First-principles data

monoclinic ZrO₂ (P21/c), epitaxially strained to the (111) plane of the polar phase at +1% biaxial strain, in its own lowest-energy orientation
functional: r²SCAN+rVV10
effective number of nearest neighbors of Zr: 6.7
mean bond length around Zr: 2.136 Å
effective number of nearest neighbors of O: 3.4
mean bond length around O: 2.132 Å